Computed values

[r²SCAN] amorphous GaZnO_x (Ga/Zn = 2/1), Zn atom (with a share of the trapped electrons; neighbours O at 2.05, 2.05 and 2.09 Å; nearest metal Ga at 2.54 Å; 2.11 Å from the defect) at an O vacancy holding one H (charge -1; as H on metal; the missing O was bonded to 2 Ga and 2 Zn; nearest metals Ga at 1.8 Å, Zn at 2.1 Å, Zn at 2.1 Å, Ga at 2.4 Å and Ga at 3.3 Å) (remark: not checked against measurements; a learned potential made the glass; metals trap two of the electrons; includes a lasting rearrangement of the glass; without the cell's charged background, about 0.2 eV higher per unit of positive charge; with the core hole its sign may differ): initial-state Zn 1s binding-energy shift (relative to its element's mean in the defect-free film) = 0.68 eV, initial-state Zn 1s binding-energy shift (relative to the same atom without the defect) = 1.11 eV
[r²SCAN] N vacancy with added F near the interface of SiO2 on the polar faces of GaN, 5.9 Å inside GaN from interface 2, SiO2/GaN on the (000-1) N face (remark: one site in one model; not checked against measurements): binding energy (positive if bound) relative to interstitial F 4.9 Å into the GaN (Fermi level at the VBM of GaN) = 6.69 eV, binding energy (positive if bound) relative to interstitial F 4.9 Å into the GaN (Fermi level at mid-gap of GaN) = 4.33 eV, binding energy (positive if bound) relative to interstitial F 4.9 Å into the GaN (Fermi level at the CBM of GaN) = 2.49 eV
[HSE06 on r2SCAN+rVV10 geometries] substrate-free Hf0.5Zr0.5O2 film 8 cation layers thick, cut parallel to the (001) plane of the tetragonal P42/nmc crystal, indices in the a, b, c = 3.6, 3.6, 5.2 Å setting, Hf/Zr alternating plane by plane, after adsorption of 2 H2O per side per 26 Å² cell (remark: not checked against measurements; it may have no barrier to the lower form; only metastable): energy relative to the bulk monoclinic (P21/c) phase and free H2O at 0 K = 147.3 meV per cation
[r²SCAN] cubic tantalum mononitride in Fm-3m, unsupported (111) film with a thickness of 2.92 nm, made, 23 atomic layers thick, Ta-terminated top and bottom, current in the [10-1] direction at 300 K (remark: not checked against measurements): ballistic conductance per width (Fermi level shifted by -0.2 eV) = 35.5 G₀/nm, ballistic conductance per width (Fermi level shifted by -0.1 eV) = 34.6 G₀/nm, ballistic conductance per width (Fermi level shifted by +0.1 eV) = 35.4 G₀/nm, ballistic conductance per width (Fermi level shifted by +0.2 eV) = 37.9 G₀/nm
[transition-state theory on PBEsol with r2SCAN+rVV10's prefactor] individual Sn atom on the (110) surface of Nb (remark: the same calculation in r2SCAN+rVV10 missed its lab check on barriers): rate per path of hopping in the easiest direction (25 °C) = 3e+07 s⁻¹, rate per path of hopping in the easiest direction (100 °C) = 2.7e+08 s⁻¹, rate per path of hopping in the easiest direction (250 °C) = 3.1e+09 s⁻¹, rate per path of hopping in the easiest direction (400 °C) = 1.2e+10 s⁻¹
[HSE] monoclinic As2Se3 in P21/c, interstitial Co (remark: a lower state may be missing; less sure for a partly filled d or f shell; this method missed its lab check): transition level above valence band (+2/+1) = 0.56 eV, transition level below conduction band (+2/+1) = 1.48 eV, transition level above valence band (+1/0) = 1.64 eV, transition level below conduction band (+1/0) = 0.40 eV
[rev-vdW-DF2] atomic I adsorbed on Ni/Si-terminated NiSi(111) precovered with 1.9 (EtCp) per nm², 1.54 nm² cell (remark: this method missed its lab check on clean surfaces): adsorption energy (negative if bound) = -2.89 eV
[DD-r2SCAN] 4H-silicon carbide, complex formed by a P-for-C substitution and an Al-for-Si substitution (P_C–Al_Si), minimum-energy configuration at every charge state (remark: not checked against measurements): relaxation volume (charge 0) = 14.7 Å³, slope of the formation energy with tensile biaxial strain in the (001) plane (charge 0) = -426 meV/%, slope of the formation energy with tensile strain under uniaxial stress along [100] (charge 0) = -170 meV/%
[r2SCAN+rVV10] α-cristobalite SiO2(101) with 4.9 Q3 silanols (single Si-OH) per nm², reaction O-Zr(NEtMe)3* + O3 → O-Zr(NEtMe)2(NMeCHMe-OOOH)* (oxidant's insertion; following O-H* + Zr(NEtMe)4 → O-Zr(NEtMe)3* + HNEtMe; the grafted Zr is bonded to one O and one OH of the surface), surface supercell of 1.63 nm²: length of the new C-O bond in the product = 1.59 Å, length of the new H-O bond in the product = 0.97 Å
[r2SCAN molecular dynamics] initially bare Mo(100), then modified (added F: 10.1 per nm²), recoil ejection of F from the surface, kick along the outward normal to the F atom, which has 2 F-Mo bonds to the surface and is outermost, 0.79 nm² cell at 0 K (remark: this method missed its lab check on differences between elements' cohesive energies; the fragment may still share charge with the slab where its flight was stopped): threshold recoil energy = 5.70 eV, ratio of the threshold recoil energy to the frozen-atom removal energy = 1.04
[r²SCAN] amorphous GaZnO_x (Ga/Zn = 1/1), Ga atom (bonded to 4 O at 1.86 to 1.90 Å), quenched structure 8, no defects (remark: such values missed their lab check; a learned potential made the glass): quadrupole coupling C_Q of ⁷¹Ga = 13.6 MHz, field-gradient asymmetry η = 0.89
[r²SCAN] O substituting for N at the Σ13 (510)[001] symmetric tilt grain boundary in rock-salt TiN, N substitutional site, 1.0 Å off the boundary plane, 1 solute/0.91 nm² (remark: not checked against measurements): segregation energy from a substitutional site in bulk TiN (negative if bound) = -0.40 eV
[LAK on r2SCAN geometries] a-Ga2O3, Ga atom (bonded to 4 O; 3.74 Å from the defect) at an O vacancy (charge +2; the missing O was bonded to 3 Ga; nearest metals Ga at 1.6 Å, Ga at 2.5 Å, Ga at 2.7 Å, Ga at 3.2 Å and Ga at 3.3 Å) (remark: such values missed their lab check; a learned potential made the glass): quadrupole coupling C_Q of ⁷¹Ga = -10.9 MHz
[rev-vdW-DF2//r2SCAN+rVV10] α-AlF3(01-12) at its fivefold site, ligand transfer F* + TiCl4 → Cl* + TiFCl3, which hands Cl to a top Al atom (originally bonded to 5 F; already with 2 Cl in place of as many F), 1.92 nm² cell (remark: not checked against measurements; other bonds change too; the ligand ends on another atom): reaction energy (from the separated reactants to the separated products) = 0.03 eV
[rev-vdW-DF2] β-Si3N4(0001) surface terminated with 6.0 OH and 6.0 NH per nm², band of the N-H stretch of hydrogen-bonded NH bonded to two Si (2 modes per cell) at the reacting site before the step O-H* + HfCl4 → O-HfCl3* + HCl, simulation cell of 1.5 nm²: mean length of the stretching bonds = 1.032 Å
[rev-vdW-DF2] bilayer of GaSe-type GaInS2 (S-Ga-In-S from the bottom) on GaSe-type GaInS2 (S-In-Ga-S from the bottom) in AbbA BccB stacking, atomic planes listed from the bottom, A/B/C for anions and a/b/c for cations (remark: not checked against measurements): valence band maximum relative to the vacuum above = -6.442 eV, conduction band minimum relative to the vacuum above = -5.012 eV
[r2SCAN+rVV10] silicon (001) (clean, 2x1 reconstruction), band of the antisymmetric B-H stretch of BH2 bonded to Si and Sn (one mode per cell) at the reacting site after the step BH3(g) → BH2* + H* (at the two atoms of one dimer (bare Si and bare Sn)), simulation cell of 2.4 nm² (remark: the product may have lower forms): harmonic wavenumber = 2586 cm-1, anharmonic wavenumber (Morse estimate) = 2483 cm-1, harmonic wavenumber with D in place of H = 1933 cm-1
[LAK on r2SCAN geometries] amorphous In-Ga oxide (In:Ga = 1:2), H atom (neighbours Ga at 1.56 Å (which has 4 O); nearest O at 2.56 and 2.59 Å) at an O vacancy holding one H (charge -1; as H on metal; the missing O was bonded to 1 In and 2 Ga; nearest metals Ga at 1.6 Å, In at 1.7 Å, Ga at 2.1 Å, Ga at 3.2 Å and Ga at 3.8 Å) (remark: such values missed their lab check, which had only other elements; a learned potential made the glass; metals trap two of the electrons, and in HSE06 such forms are almost never as stable as charge +1): quadrupole coupling C_Q of ²H = 0.080 MHz, field-gradient asymmetry η = 0.03
[r²SCAN] tetragonal germania, Ta-for-Ge substitution (Ta_Ge), minimum-energy configuration at every charge state (remark: the supercell may bias an open shell's anisotropy; not checked against measurements): slope of the formation energy with tensile biaxial strain in the (001) plane (charge 0) = -83 meV/%, slope of the formation energy with tensile strain under uniaxial stress along [100] (charge 0) = -22 meV/%
[one-shot HSE06 on r2SCAN+rVV10 orbitals and geometries] a free-standing (101) film of 6 cation layers cut from tetragonal (P42/nmc) ZrO2, indexed on a 3.6 × 3.6 × 5.2 Å cell, bare, doped with 1 Sn for Zr per 45 Å² cell, dopants in the outermost cation layer (remark: the same calculation in r2SCAN+rVV10 missed its lab check): segregation energy from the film's middle (negative if favorable) = -0.131 eV per Sn
[harmonic transition-state theory on r2SCAN+rVV10//rev-vdW-DF2] the reaction CH3CCH* → CH3CC* + H* on Hf/N-terminated HfN(100) (remark: the same calculation in rev-vdW-DF2 missed its lab check on barriers): log10 of the forward rate constant in s⁻¹ (200 °C) = 4.6, log10 of the forward rate constant in s⁻¹ (300 °C) = 6.2, log10 of the forward rate constant in s⁻¹ (400 °C) = 7.3, log10 of the backward rate constant in s⁻¹ (300 °C, per site at unit coverages) = 4.3, log10 of the reaction probability per collision from the gas (300 °C) = 0.0
[rev-vdW-DF2] interstitial oxygen impurity just beneath the (10-11) face of ruthenium, weakest-bound O at 15.1 atoms/nm² (10/cell), most stable subsurface site at depth ≤ 2.15 Å, others still adsorbed (remark: this method missed its lab check on pure metals): energy relative to O on the surface = 1.10 eV
[r²SCAN] monoclinic hafnia, complex formed by a Nb-for-Hf substitution and a Mg-for-Hf substitution (Nb_Hf–Mg_Hf), minimum-energy configuration at every charge state (remark: its two charges lie on unlike sites or axes; not checked against measurements): transition level above valence band (-1/-2) = 3.65 eV, pressure coefficient of the transition level's height above the valence band (-1/-2) = 29 meV/GPa, pressure coefficient of the transition level's depth below the conduction band (-1/-2) = -23 meV/GPa
[rev-vdW-DF2] adsorbed Sn atom (Sn_ad) on free-standing monolayer 1T-HfS2 (remark: depends on the cell's size; a carrier spreads over the cell; not checked against measurements): binding energy of the free neutral atom to the sheet (positive if bound) = 2.35 eV